Calculated properties

Task: estimate the optB88-vdW//rev-vdW-DF2 result for SiH2I2 adsorbed on Ni-terminated δ-Ni2Si(100) (axes b < a < c) precovered with 22.9 Ni per nm² (slab area 1.05 × 10⁻¹⁴ cm² per cell) (remark: the same calculation in rev-vdW-DF2 missed its lab check on clean surfaces; it may split as it lands).
Answer: adsorption energy E_ads (negative = bound) -1.60 eV

Q: What does r2SCAN on r2SCAN+rVV10 geometries give for a self-supporting (101)-cut sheet of tetragonal anatase (I41/amd) TiO₂ made up of 6 layers of cations (p(2×1), clean surfaces, 2 In on Ti sites plus 1 O vacancy per 39 Å², dopants one cation layer below the surface) (remark: the same calculation in r2SCAN+rVV10 missed its lab check)?
A: The energy change on moving In from the film's middle to the site, negative if favorable is -0.030 eV per In.

Q: What does r2SCAN give for a Zn atom (bonded to 3 O; to 4 O without the defect; 3.75 Å from the defect) at an O vacancy holding two H (charge 0; as two H on metals; the missing O was bonded to 1 Ga and 3 Zn; nearest metals Zn at 2.0 Å, Ga at 2.2 Å, Zn at 2.3 Å, Zn at 2.3 Å and Ga at 3.3 Å) in amorphous Ga-Zn-O with Ga:Zn = 1:2 (remark: such values missed their lab check; a learned potential made the glass)?
A: The ⁶⁷Zn NQCC (C_Q) is 55.0 MHz and the electric field gradient asymmetry parameter is 0.54.

Task: estimate the HSE06 result for the vacancy-strontium pair (V_{O}–Sr_{Hf}) in ordered Hf₀.₅Zr₀.₅O₂ (space group #7) (polar orthorhombic phase, Hf and Zr in alternate (001) planes, charge -1, spin 1/2, on the O site with 2 Hf and 1 Zr at a mean 2.11 Å, about C1 symmetry, nucleus: O with 2 Hf at 2.04 to 2.26 Å and 2 Zr at 2.15 to 2.27 Å, 5.48 Å from the atom with the most spin).
Answer: spin-up minus spin-down p occupation in the atom's PAW sphere 0.006 electrons

Q: What does RPBE//rev-vdW-DF2 give for PF₃-precovered Ir(111) (2.9 PF₃ per nm²) with adsorbed OH (slab area 1.03 × 10⁻¹⁴ cm² per cell) (remark: the same calculation in rev-vdW-DF2 missed its lab check on clean surfaces)?
A: The formation energy (reference species: H₂O(g), H₂(g)) is 0.79 eV and the ΔΔE_ads vs. clean surface (positive = weaker binding) is 0.11 eV.

Task: estimate the rev-vdW-DF2 result for the band of the Hf-Cl stretch of Cl bonded to Hf (the lower in wavenumber of 2 such; one mode per cell) at the reacting site after the step N-H* + HfCl4 → N-HfCl3* + HCl on NH₂/H-terminated Si(100)-(2×1) (one of each per dimer, all NH₂ on the same side of the dimer row) (computational cell 1.2 nm² in area) (remark: not checked against measurements; the product may have lower forms; less sure, as it couples to atoms that were held).
Answer: out-of-plane IR intensity per cell 0.1 km/mol

Task: estimate the RPBE ΔSCF on r2SCAN+rVV10 geometries result for an F atom (bonded to Ta of the surface) of reacted CH3F (split into CH3 (on Ta) and F (on Ta)) on clean c-TaN(100) with a distorted structure (surface coverage 0.65 nm⁻²) (remark: not checked against measurements; the thin slab distorts; the surface is metastable, as it has a lower form; the slab is probably too thin, so it may be 0.4 eV off; other products may be lower).
Answer: ΔBE(F 1s) vs. F bonded to C in CH₃F(g) (adsorbate-free surface work function Φ added) -5.38 eV

Task: estimate the HSE06 result for an N vacancy with added F near the interface of HfO2 on GaN(0001) (1.5 Å into the GaN from interface 1, the Ga face, (0001), of GaN against HfO2) (remark: one site in one model; the defect moves or rebonds away from this site; includes a wider rearrangement of the stack; not checked against measurements).
Answer: F binding energy (positive if bound) relative to interstitial F 5.1 Å into GaN, Fermi level at the GaN VBM 3.45 eV and binding energy (bound if positive) versus interstitial F at a depth of 5.1 Å in GaN, Fermi energy at mid-gap of GaN 3.45 eV

Task: estimate the r2SCAN ΔSCF result for an added N atom (bonded to 1 Al at 1.84 Å and 3 W at 2.04 to 2.13 Å; 1.2 Å outside the electrode's outer plane) at N on O's site (1.2 Å outside the electrode's outer plane) in a stack of amorphous Al2O3 between W(110) electrodes with 6.2 more O per nm² (remark: atoms' shifts narrowly missed their lab check; one small model of the interface; the stack has a lower, rebuilt form; the oxide's binding energies are probably too high).
Answer: N 1s BE (vs. EF, calibrated to one measured line) 396.73 eV

Q: What does PBEsol ΔSCF on r2SCAN+rVV10 geometries give for an N atom (bonded to 2 C and W, and to Ti of the surface) of intact adsorbed W(NtBu)2(NMe2)2 on bare C54-TiSi2(001) (coverage 0.64 per nm²) (remark: its lab check passed, but had no case like this; the thin slab distorts; the surface is metastable, as it has a lower form; partly dissociated, with a bond stretched by over 18%; a bond of the surface opens)?
A: The N 1s core-level binding energy relative to EF (calibrated against one experimental peak) is 398.16 eV.

Q: What does r2SCAN+rVV10 give for initially bare hexagonal La2O3(0001), after adsorbing 11.6 HF per nm² (1.20 nm² cell) (remark: a rebuilt layer, which a real surface needn't reach; from a provisional projection)?
A: The mean ICOHP per H-O bond, added H with 1 O neighbors is -9.39 eV and the mean ICOBI per H–O bond, added H with 1 O neighbours is 0.78.

Q: What does transition-state theory with Eckart tunneling on ωB97M-V//ωB97X-D3(BJ) give for the gas-phase ligand exchange PtF6 + Ga(CH3)3 → Pt(CH3)F5 + Ga(CH3)2F (remark: not checked against measurements; in ωB97M-V at 300 °C it's limited by collisions, so only an upper bound; a far lower saddle may exist; overstated, as the saddle lies below the reactants; strong spin-orbit coupling is left out)?
A: The log10(k∞/cm³ molecule⁻¹ s⁻¹) at 100 °C is -9.6, the log10(k∞/cm³ molecule⁻¹ s⁻¹) at 200 °C is -9.6, the log10(k∞/cm³ molecule⁻¹ s⁻¹) at 300 °C is -9.5 and the log10(k∞/cm³ molecule⁻¹ s⁻¹) at 400 °C is -9.5.